{"formula": "trigonal C7H8MnO7", "sg": "P3_221", "xc": "r2SCAN+rVV10", "V_zz at the Mn nucleus [×10²¹ V/m²]": -5.65, "asymmetry parameter of the electric field gradient at Mn": 0.01, "Mn NQCC (absolute value) [MHz]": 45.1, "highest-frequency Mn NQR line [MHz]": 13.5}
{"formula": "FePt5", "sg": "Cmmm", "xc": "r2SCAN", "volume magnetization μ_0M [T]": 0.68, "degree of spin polarisation at the Fermi energy [%]": -13}